crystal, system, theory, bond length from Zr to the ligand's O on N [Å], interatomic distance between Zr and the ligand's carbonyl O [Å], Zr–O(hydroxo) bond length [Å], distance from Zr to the nearest coordinated water oxygen [Å], longest Zr–OH2 bond length [Å]
[Zr(C2H4NO2)(OH)(H2O)4]²⁺ complex in water, "pentagonal bipyramidal, singlet, ligand bound by 1 O on N and 1 carbonyl O, protonated at amide N; ligand, in any protonation state: acetohydroxamate", B3LYP-D4/C-PCM with no outer waters, 2.117, 2.174, 1.932, 2.248, 2.304